DFT results

At the RPBE//rev-vdW-DF2 level, the reaction RuCl2(CO)3* + Si* → RuCl(CO)3* + SiCl* on Ru/Si-terminated CsCl-type RuSi(110) shows an activation barrier from reactants adsorbed at infinite separation of 0.41 eV.